DFT results

Task: estimate the PBEsol result for Au4GeBi2S (I4/mmm) (remark: without LO-TO splitting).
Answer: top zone-centre optical mode 180 1/cm

Task: estimate the PET-OMat-S (machine-learned potential) result for AgYS2 (P212121) (remark: without LO-TO splitting).
Answer: top zone-centre optical mode 319 1/cm

Task: estimate the PET-OMAD-S (machine-learned potential) result for AlCuRu2 (P4/mmm) (remark: without LO-TO splitting).
Answer: top zone-centre optical mode 347 1/cm

Q: What does HSE06 give for IrLaGe (P4/nmm) (remark: without LO-TO splitting)?
A: The top zone-centre optical mode is 228 1/cm.

Task: estimate the PBEsol result for Na3Ag3Sb2 (R-3m) (+1% uniaxial strain along [0001]) (remark: without LO-TO splitting).
Answer: top zone-centre optical mode 223 1/cm

Q: What does r2SCAN give for InWO4 (Cmmm) (remark: without LO-TO splitting)?
A: The top zone-centre optical mode is 817 1/cm.

Q: What does PBEsol give for HgCa2NP (P4/mmm) (remark: without LO-TO splitting)?
A: The top zone-centre optical mode is 573 1/cm.

Task: estimate the rVV10 result for Al2S2ClBr (Cm) (+2.4% biaxial strain in the (010) plane, other dimensions held) (remark: without LO-TO splitting).
Answer: top zone-centre optical mode 535 1/cm

Task: estimate the r2SCAN result for InZn2Ca (P4/mmm) (cell parameters taken from CaAu2In) (remark: without LO-TO splitting).
Answer: top zone-centre optical mode 204 1/cm

Task: estimate the HSE06 result for RhSi2 (Fm-3m) (remark: without LO-TO splitting).
Answer: top zone-centre optical mode 291 1/cm

Task: estimate the PBEsol result for TiCaF6 (Fm-3m) (remark: without LO-TO splitting).
Answer: top zone-centre optical mode 642 1/cm

Q: What does PBEsol give for FrK2F3 (P-3m1) (+2.4% uniaxial strain along [0001]) (remark: without LO-TO splitting)?
A: The top zone-centre optical mode is 268 1/cm.